Simulation summary

Task: estimate the r²SCAN+rVV10 result for the etch step (*N)3SiF + CHF3(g) → (*N)2SiF2 + *N(CHF2) (CHF3 breaking the Si-N back bond) on amorphous Si₃N₄ terminated with 4.3 F atoms and 4.3 NH groups per nm² (Si site, starting coordination 1 F (1.58 Å) + 3 N (1.73, 1.77, 1.80 Å), rupture of the 1.73 Å bond, lateral cell area 1.16 nm²) (remark: its edge-sharing tetrahedra may be unusually reactive; one patch of a glass that a learned potential made; one site of one small amorphous model; the surface is metastable, as it has a lower form).
Answer: length of the newly formed Si–F bond in the product 1.58 Å and length of the newly formed N–C bond in the product 1.47 Å

Q: What does one-shot HSE06 on r²SCAN+rVV10 orbitals and geometries give for an unsupported (110) nanosheet comprising 8 cationic layers of m-Hf₀.₅Zr₀.₅O₂ (P21/c) (alternate-plane Hf/Zr ordering, with in-plane lattice relaxation, areas of the bulk-truncated slab, bare surfaces) (remark: this method missed its lab check; the k-mesh can miss a band edge)?
A: The mean bulk-based ionization potential (IP) of the top and bottom surfaces is 6.93 eV.

Q: What does rev-vdW-DF2 give for a 1,3-cyclohexadiene overlayer on iridium(211) (1.82 nm² cell, chd: 1,3-cyclohexadiene)?
A: The electron work function at a surface coverage of 2.2 nm⁻² is 3.96 eV, the mean Bader charge per adsorbate at 2.2 per nm² is -0.14 e, the electron work function at a surface coverage of 2.7 nm⁻² is 3.84 eV, the mean Bader charge per adsorbate at 2.7 per nm² is -0.19 e, the electron work function at a surface coverage of 3.3 nm⁻² is 3.88 eV and the mean Bader charge per adsorbate at 3.3 per nm² is -0.22 e.

Task: estimate the r²SCAN+rVV10 result for monoclinic (P21/c) ZrO2 with Zn on 3.12% of the cation sites and compensating vacancies on 1.56% of the O sites (stress-free, one quasi-random Zr31ZnO63 cell).
Answer: mass density 5.781 g cm⁻³ and effective polar optical phonon frequency 346 1/cm

Q: What does r2SCAN give for Hf at a substitutional site (HfSi) in diamond cubic Si (q = 0) (remark: such values missed their lab check; one k-point can split like atoms by about 0.3 eV; the frozen core may make Si's shifts 10 to 20% too large)?
A: The initial-state Si 2p core-level binding-energy shift relative to the perfect crystal, averaged over 4 atoms 2.6 Å from the defect center is -0.69 eV and the initial-state Si 2p core-level binding-energy shift relative to the perfect crystal, averaged over 11 atoms 3.9 Å from the defect center is 0.05 eV.

Task: estimate the rev-vdW-DF2//r²SCAN+rVV10 result for the reaction O-H* + Ru(tmm)(CO)3 → O-Ru(CO)3(tmm·H)* (Ru(tmm)(CO)3 = tricarbonyl(trimethylenemethane)ruthenium) at a full inhibitor layer of butanal (bound by butanal + H* → C4H9O*; 3.0 per nm²) on monoclinic ZrO₂(1̄11), hydroxylated (4.5 bridging OH per nm²) (surface cell area 1.33 nm²) (remark: not checked against measurements; from a constrained structure, not a true saddle; the true top may be higher).
Answer: ETS relative to the separated reactants 1.19 eV, reaction barrier from the adsorbed state 1.66 eV and shift of the transition-state energy by the inhibitor, inhibited less uninhibited surface, each at its best site 0.80 eV

Q: What does optB88-vdW//rev-vdW-DF2 give for layer of Cl adatoms on the (110) surface of Mo (supercell area of 1.12 nm²)?
A: The average formation energy per adsorbate at a coverage of 10.7 nm⁻², relative to gas-phase Cl₂ is -2.55 eV, the average formation energy per adsorbate at a coverage of 11.6 nm⁻², relative to gas-phase Cl₂ is -2.30 eV and the average formation energy per adsorbate at a coverage of 12.5 nm⁻², relative to gas-phase Cl₂ is -2.13 eV.

Q: What does DD-PBE0 + transition-state theory with r²SCAN prefactors give for interstitial H in amorphous In-Ga oxide (In:Ga = 1:2) (180-atom sample no. 7) (remark: a learned potential made the glass; the activation energy is too high, to judge by measurements)?
A: The log10 of the defect diffusion coefficient in cm²/s for charge state +1 at 100 °C is -19.3, the log10 of the defect diffusion coefficient in cm²/s for charge state +1 at 200 °C is -15.6, the log10 of the defect diffusion coefficient in cm²/s for charge state +1 at 300 °C is -13.2 and the log10 of the defect diffusion coefficient in cm²/s for charge state +1 at 400 °C is -11.5.

Task: estimate the ωB97X-D3(BJ) result for gaseous Mo(CO)3(PF3)⁺ (doublet, cation of: tricarbonyl(trifluorophosphine)molybdenum).
Answer: shortest Mo–C bond length (central atom to ligand) 1.985 Å, longest center-to-ligand Mo–C distance 2.106 Å, distance between Mo and P 2.301 Å, smallest angle between two Mo–C bonds at the same Mo atom 84 deg, largest ∠C–Mo–C 179 deg and smallest C–Mo–P bond angle 83 deg

Task: estimate the HSE06 on r²SCAN+rVV10 geometries result for magnesium-doped HfO₂ in the polar Pca2_1 phase, Mg on 3.12% of cation sites with compensating V_O on 1.56% of O sites ((111) film, equibiaxial strain 0%, one SQS realization (Hf₃₁MgO₆₃), lowest unconstrained path found for polarization switching in 32 f.u.).
Answer: calculated VBM–CBM gap (at the transition state) 5.61 eV

Task: estimate the optB88-vdW//rev-vdW-DF2 result for the surface reaction CH₃I_ads → CH₃_ads + I_ads on NiAl(110), Al/Ni termination (remark: the same calculation in rev-vdW-DF2 missed its lab check).
Answer: transition-state energy relative to the adsorbed reactant 0.51 eV and apparent activation energy relative to the gas-phase reactant 0.01 eV

Task: estimate the r²SCAN+rVV10 result for a (210) slab in vacuum with 16 cation layers cleaved from bulk rock-salt MgO (space group Fm-3m) (2×1 supercell, 2 HF adsorbed on each surface per 39 Å² cell) (remark: not checked against measurements).
Answer: separation of cation layers 1 and 2 (layer 1 outermost, mean of the two faces) 0.720 Å, separation of cation layers 2 and 3 (layer 1 outermost, mean of the two faces) 1.066 Å, separation of cation layers 3 and 4 (layer 1 outermost, mean of the two faces) 0.924 Å, separation of cation layers 4 and 5 (layer 1 outermost, mean of the two faces) 0.926 Å, separation of cation layers 5 and 6 (layer 1 outermost, mean of the two faces) 0.936 Å and separation of cation layers 6 and 7 (layer 1 outermost, mean of the two faces) 0.945 Å